Calculated properties

Compound & Space group & Functional & Remark & Result \\
\hline
Ca$_{3}$ZrSi$_{2}$O$_{9}$ & No. 14 & diffusion Monte Carlo on cohesion (with LDA's fixed nodes) & - & E$_{coh}$ (DMC) 6.466 eV per atom \\
ErPdGa & No. 62 & DFT-r2SCAN & 4f moments left out & total magnetic moment per atom 0.00 μB/atom \\
3R-CuInO$_{2}$ & - & DFT-r2SCAN & - & relative total energy ΔE of the chalcopyrite structure 285 meV atom⁻¹ \\
Be$_{2}$C & No. 225 & AFQMC on cohesion (against r2SCAN) & - & ΔE$_{coh}$ (AFQMC − DFT) -0.18 eV per atom \\